First-principles data

[MACE-MPA-0 (machine-learned potential)] InAlSb2 in R3m, (11-20) surface plane, 11.2 Å thin film: surface energy σ = 0.45 J m⁻²
[PBEsol] CoNiSi2 in Pmn21, (010) surface plane, 10.3 Å thin film: surface energy σ = 2.93 J m⁻²